First-principles data

Crystal  Symmetry  System  Functional  Remark  Result
the reaction BH2F* → BH2* + F* on Rh(100)  -  -  r2SCAN+rVV10//rev-vdW-DF2  not checked against measurements  reaction energy with each species adsorbed separately -1.94 eV
cubic Y2O3  Ia-3  (Zr_Y–V_O) defect complex, in its lowest form at each charge  r²SCAN  not checked against measurements  relaxation volume of the defect with charge 0 -2.9 Å³
a-Hf0.5Zr0.5O2/a-SiO2 stack  -  Zr atom (bonded to 1 H at 1.94 Å and 6 O at 2.13 to 2.67 Å; bonded to the added H; 5.5 Å into the amorphous Hf0.5Zr0.5O2 from the interface) at interstitial H (charge -2; spin moment 1 μB; 4.5 Å into the amorphous Hf0.5Zr0.5O2 from the interface) in a stack  r2SCAN ΔSCF on HSE06 geometries  atoms' shifts narrowly missed their lab check; one small model of the interface; the mean of any spin-split line; includes a wider rearrangement of the stack  Zr 3d core-level shift relative to the same atom in the defect-free structure -1.66 eV
Mo3Si  Pm-3n  added Nb atom, having taken the site of one Mo, which it pushed off  r²SCAN  -  q_Bader(Nb) 0.85 e; local magnetic moment on Nb 0 μB; defect relaxation volume 28.0 Å³; closest Nb-Mo contact 2.47 Å; closest Nb-Si contact 2.77 Å
zinc-blende GaSb  F-43m  Si on Sb's site next to Te on Sb's site, charge 0, Cs symmetry, local vibrational mode: the 2nd highest of 3  r²SCAN  -  mode kinetic energy fraction on the defect Si 0.80; kinetic energy fraction of the mode localized on the larger contributor of the 2 Ga neighbors at 2.43 Å from the defect Si 0.10; kinetic energy fraction of the mode localized on the smaller contributor of the 2 Ga neighbors at 2.43 Å from the defect Si 0.10; displacement angle θ relative to ⟨110⟩ (defect Si) 1 degrees
a shorted capacitor of polar (Pca21) Hf0.5Zr0.5O2 (111) between Ru(0001) electrodes  -  6 cation planes thick, ordered alloy, hcp Ru strained to fit the film, abrupt single-domain model, polarization counted from cubic fluorite, with Nb in place of the metal of the electrode's first plane at its top interface, at the bottom electrode  LDA on r2SCAN+rVV10 geometries  the same calculation in r2SCAN+rVV10 missed its lab check; includes any change in the interface's bonding  n-type SBH difference between polarization states (away from minus toward the electrode) -0.22 eV
amorphous Ga-Zn oxide (Ga:Zn = 1:1)  -  O atom (bonded to 1 Ga and 2 Zn; 3.24 Å from the defect) at an O vacancy holding one H (charge +1; as H on metal; the missing O was bonded to 1 Ga and 3 Zn; nearest metals Ga at 1.9 Å, Zn at 2.1 Å, Zn at 2.7 Å, Ga at 2.8 Å and Zn at 3.1 Å)  LAK on r2SCAN geometries  such values missed their lab check; a learned potential made the glass  nuclear quadrupole coupling constant C_Q of ¹⁷O 5.11 MHz
clean (010) face of orthorhombic NiSi (Pnma, shortest axis b)  -  Cl atom (bonded to Si) of intact adsorbed SiMe2Cl2, coverage 0.89 per nm²  PBEsol ΔSCF on r2SCAN+rVV10 geometries  not checked against measurements; the thin slab distorts; the surface is metastable, as it has a lower form; at best metastable, as a reacted form is lower  core-level Cl 2p3/2 binding-energy shift (relative to Cl bonded to Si in gaseous SiMe2Cl2, after adding the adsorbate-free surface's work function) -0.74 eV
β-Si3N4(0001) with 6.0 NH2 and 6.0 NH per nm²  -  band of the antisymmetric N-H stretch of weakly hydrogen-bonded NH2 bonded to Si (the higher in wavenumber of 2 such; one mode per cell) at the reacting site after the step N-H* + HfI4 → N-HfI3* + HI, 1.5 nm² cell  rev-vdW-DF2  not checked against measurements; the product may have lower forms  IR intensity per cell from the dynamic dipole normal to the surface 5.5 km/mol
amorphous In-Ga oxide (In:Ga = 1:2)  -  O atom (of a hydroxyl; neighbours Ga at 2.00 Å (which has 5 O), Ga at 2.14 Å (6 O), In at 2.32 Å (5 O); H at 0.987 Å; 0.99 Å from the defect) at interstitial H (charge -1; as a hydroxyl; nearest metals Ga at 2.5 Å, Ga at 2.5 Å, Ga at 2.5 Å, Ga at 2.6 Å and In at 2.8 Å)  LAK ΔSCF on r2SCAN geometries  a learned potential made the glass; metals trap two of the electrons, and in HSE06 such forms are almost never as stable as charge +1; includes a lasting rearrangement of the glass; without the cell's charged background, about 0.2 eV higher per unit of positive charge  O 1s core-level shift (CLS) from the mean O binding energy in the pristine film 0.71 eV
gas-phase reaction Rh(hfac)(CO)2 + AlCl3 → RhCl(CO)2 + Al(hfac)Cl2  -  hfac: hexafluoroacetylacetonate  ωB97M-V//ωB97X-D3(BJ)  not checked against measurements  ΔH_rxn at 298 K -22.6 kJ mol⁻¹; ΔG_rxn (100 °C, 1 bar) -30.3 kJ mol⁻¹; ΔG_rxn (200 °C, 1 bar) -32.1 kJ mol⁻¹; ΔG_rxn (300 °C, 1 bar) -33.9 kJ mol⁻¹; ΔG_rxn (400 °C, 1 bar) -35.6 kJ mol⁻¹
the gas-phase ion-pair formation e⁻ + W(CO)4(py) → W(CO)3(py)⁻ + CO⁺ + e⁻  -  py: pyridine  B2GP-PLYP-D3(BJ)//ωB97X-D3(BJ)  not checked against measurements  0 K thermochemical threshold energy 14.27 eV
HfBr2 bound to the Si-terminated (210) face of HfSi (unit cell with b < c < a)  -  -  optB88-vdW//rev-vdW-DF2  the same calculation in rev-vdW-DF2 missed its lab check  reaction energy of formation from solid hafnium, gaseous HBr and gaseous H2 -4.31 eV
monoclinic (P21/c) ZrO2 with Sr on 3.12% of the cation sites, compensating vacancies on 1.56% of the O sites and uncompensated vacancies on 3.12% of the O sites  -  stress-free, one quasi-random Zr31SrO61 cell  r2SCAN+rVV10  -  average transverse effective charge Z*_T of Sr 2.56 e; average transverse effective charge Z*_T of Zr 5.16 e; average transverse effective charge Z*_T of O -2.67 e
the reaction CpH* → (Cp)* + H* on Si-terminated NiSi2(111) precovered with 15.6 Si per nm²  -  1.15 nm² cell  rev-vdW-DF2  the surface itself rearranges; the layer rearranges into a lower form than its reference  TS C···H distance (bond cleavage) 1.50 Å; absolute value of the transition-state imaginary frequency, frozen slab 1198 1/cm; net charge on the adsorbate at the saddle point (Bader partitioning) -0.65 e; ZPVE correction to the forward barrier height -0.21 eV
InP  F-43m  interstitial Cu at the P core of the 30° Shockley partial, Burgers vector 1/6⟨112⟩, line along ⟨110⟩, glide plane (111), core structure: glide set, with its core atoms paired along the line, one defect per 16.7 Å of line  HSE06 on r2SCAN geometries  not checked against measurements  most stable charge state at the dislocation core with the Fermi level at mid-gap -1 e; stable q (bulk site, E_F − E_V = E_g/2) 1 e
c-BN  -  (C_N–V_B) defect complex, charge -1, spin 1/2, about Cs symmetry, nucleus: B with 4 N at 1.50 to 1.58 Å, 1.5 Å from the atom with the most spin, mean of 2 alike  HSE  in a test radical the isotropic part was over 25% off the all-electron value  boron-11 hyperfine tensor eigenvalue closest to zero -10.2 MHz; middle ¹¹B hyperfine tensor eigenvalue (ordered by magnitude) -15.3 MHz; principal ¹¹B hyperfine coupling constant with the largest absolute value -16.4 MHz; core contribution to A_iso(¹¹B) 1.52 MHz
MoS2, 6 layers, AbA CaC AbA BcB CaC AbA stacking  -  sites lettered from the bottom, anions in capitals  LDA  not checked against measurements  a (fixed at the monolayer value) 3.120 Å; potential step ΔV (upper minus lower vacuum) -249.5 mV; 2D polarization P_z (+z upward, normal to the layers) -2.209 pC/m
monoclinic HfO2  -  (Sr_Hf–H_i) defect complex, charge 0, spin 1/2, about C1 symmetry, nucleus: Hf with 7 O at 2.04 to 2.23 Å, 3.06 Å from the atom with the most spin  DD-PBE0 on HSE06 geometries  this charge is never the stable one; the isotropic part lacks core polarization  isotropic hyperfine coupling constant of ¹⁷⁷Hf -6.80 MHz; dipolar ¹⁷⁷Hf hyperfine coupling constant T (A∥ = a_iso + 2T) -0.30 MHz
the gas-phase dissociative ionization e⁻ + Hf(OMe)4(OMe2) → Hf(OMe)3(OMe2)⁺ + OCH3 + 2 e⁻  -  -  PBE0-D3(BJ)//ωB97X-D3(BJ)  not checked against measurements  0 K thermochemical threshold energy 8.97 eV
bare anatase TiO2(101)  -  Mo atom (bonded to O and 4 Cl, and to O of the surface) of intact adsorbed MoOCl4, coverage 0.86 per nm²  PBEsol ΔSCF on r2SCAN+rVV10 geometries  not checked against measurements; partly dissociated, with a bond stretched by over 18%; at best metastable, as a reacted form is lower; less sure, as electrons probably drifted into a level that the hole pulls down; less sure for a transition metal in a compound  Mo 3d5/2 core-electron binding energy shift (ΔCEBE) from Mo attached to O and 4 Cl in gaseous MoOCl4 -1.80 eV
interstitial O in amorphous In-Zn-O with an In/Zn atomic ratio of 1/3  -  at a site where it rests at charge 0 as a peroxide ion, with O bonded to Zn at 1.98 Å, Zn at 2.04 Å, Zn at 2.42 Å, and O bonded to Zn at 1.98 Å, Zn at 2.04 Å  HSE06 (relaxed in HSE06)  a learned potential made the glass; not checked against measurements, and a related check on crystals missed; the RPA puts such levels lower in energy; one site in one model; includes a lasting rearrangement of the glass  E_c − ε(0/2−) 0.55 eV
clean Ru(0001)  -  one impact of a neutral 75 eV Ar atom, incident along the normal, aimed at a point 0.1 Å from the middle of the widest gap between the top atoms, on a line that passes 1.46 Å from Ru at the top and 1.58 Å from Ru at the top, slab at 0 K, depths below the host's highest atom, negative above it  r2SCAN molecular dynamics  one trajectory, not a mean  depth of the incident particle at 0.7 fs -3.87 Å; depth of the incident particle at 4.1 fs -3.22 Å; depth of the incident particle at 7.5 fs -2.57 Å; depth of the incident particle at 10.9 fs -1.92 Å; depth of the incident particle at 14.4 fs -1.27 Å; depth of the incident particle at 18.2 fs -0.63 Å
gaseous Mo(vtms)(CO)5⁺  -  doublet, cation of: pentacarbonyl(vinyltrimethylsilane)molybdenum  ωB97X-D3(BJ)  -  Hirshfeld partial charge on molybdenum 0.35 e; Hirshfeld charge on the vinyltrimethylsilane ligand 0.18 e; lowest net charge of one carbonyl ligand from Hirshfeld population analysis 0.05 e; maximum Hirshfeld partial charge among the CO ligands 0.12 e; unpaired spin population on molybdenum from Hirshfeld analysis 0.69; Hirshfeld spin population on the vinyltrimethylsilane ligand 0.04
α-Al2O3  -  (Ca_Al–Y_Al) defect complex, in its lowest form at each charge  HSE  the supercell may bias an open shell's anisotropy; not checked against measurements  CTL (0/-1) referenced to the valence band edge, cell volume changed hydrostatically by -1.5% 1.210 eV; CTL (0/-1) referenced to the valence band edge, cell volume changed hydrostatically by +1.5% 1.177 eV; defect level E(0/-1) − E_v, (001) biaxial strain of -2% 1.221 eV; defect level E(0/-1) − E_v, (001) biaxial strain of +2% 0.985 eV; Fermi level above E_V at which the stable charge state changes between 0 and -1, for the lowest-energy defect orientation at -1% strain under uniaxial stress along [100] 1.206 eV; Fermi level above E_V at which the stable charge state changes between 0 and -1, for the lowest-energy defect orientation at +1% strain under uniaxial stress along [100] 1.174 eV
C dangling bond (backed by three Si, a C adatom over a second-layer C) with added NH2 near the interface of SiO2 on the polar faces of 4H-SiC  -  0.4 Å into the amorphous SiO2 from interface 1, the Si face, (0001), of 4H-SiC against SiO2  HSE  one site in one model; shallow levels aren't counted; a lower structure may be missing; the passivant also bonds to other atoms; the defect moves or rebonds away from this site; its depth differs with its charge  thermodynamically stable charge state with E_F at the 4H-SiC valence band maximum 2 e; q at E_F = E_CBM (4H-SiC) 0.00 e
amorphous indium-zinc oxide (2:1 In:Zn)  -  Zn atom (with a share of the trapped electrons; neighbours O at 1.89, 1.90 and 2.01 Å; nearest metal In at 2.73 Å; 2.32 Å from the defect) at interstitial H (charge -1; as a hydroxyl; nearest metals Zn at 2.3 Å, Zn at 2.4 Å, Zn at 2.7 Å, In at 2.7 Å and In at 3.0 Å)  r²SCAN  such values missed their lab check; a learned potential made the glass; it may ionize in a larger cell; metals trap two of the electrons, and in HSE06 such forms are almost never as stable as charge +1  zinc-67 quadrupolar coupling C_Q -30.4 MHz; EFG asymmetry parameter η 0.88
pristine Mo(100) after an uptake of 10.1 F atoms nm⁻²  -  recoil ejection of Mo from the surface, kick along the outward normal to the Mo atom, which has 9 Mo-Mo and 2 Mo-F bonds to the surface and lies 1.43 Å below the highest atom, 0.79 nm² cell at 0 K, one trajectory after a recoil of 9.609 eV  r2SCAN molecular dynamics  -  height gained by the molybdenum atom after 13.73 fs 0.58 Å; height gained by the molybdenum atom after 26.35 fs 1.02 Å; height gained by the molybdenum atom after 43.23 fs 1.54 Å; height gained by the molybdenum atom after 61.49 fs 2.08 Å; height gained by the molybdenum atom after 77.41 fs 2.52 Å; height gained by the molybdenum atom after 97.03 fs 3.02 Å
reaction SiH3CH3* → SiH2CH3* + H* on Si-terminated PtSi(011) (axes b < a < c) precovered with 5.1 F per nm²  -  1.58 nm² cell  harmonic transition-state theory on rev-vdW-DF2  this method missed its lab check on clean surfaces' barriers; it may split as it lands  log10(k_f/s⁻¹) at 200 °C 8.3; log10(k_f/s⁻¹) at 300 °C 9.0; log10(k_f/s⁻¹) at 400 °C 9.5
single F-for-O substitution in an amorphous InGaZnO4 model obtained by cooling at 3 K ps⁻¹  -  mean over sites  HISS  a learned potential made the glass; not checked against measurements; some of the neutral vacancies are shallow in r2SCAN, and may ionise in a larger cell  Fermi level, counted upwards from the conduction band minimum, at which the ion takes two electrons and parts into a neutral O vacancy and a distant ion (charge +1) 0.35 eV
second transition state in the aqueous cleavage of the Si-O bond of Si(OH)3-OB(OH)2 (a cluster model of borosilicate glass) by HF with H3PO4  -  3 further explicit waters, etchant at 1 mol/L, its parts already together, associative path; at this point: H transfer  ωB97M-V/SMD//B3LYP-D4  -  Si–O(leaving group) Wiberg bond index 0.54; IAO-derived charge of the silicon center 1.94 e; IAO charge on the leaving O -0.88 e
bare Ge(100) in the p(2×2) buckled-dimer reconstruction  -  C atom (in C9H17N2Zr; bonded to H, 2 C and Zr; one of 5 alike) of the adsorbed product of the step ZrCp(NMe2)3 → Zr(C5H5)(NMe2)2* + NMe2*, coverage 0.78 per nm²  r2SCAN ΔSCF on r2SCAN+rVV10 geometries  not checked against measurements; the product may have lower forms  initial-state part of the C 1s shift (relative to C bonded to H, 2 C and Zr in gaseous ZrCp(NMe2)3) 1.64 eV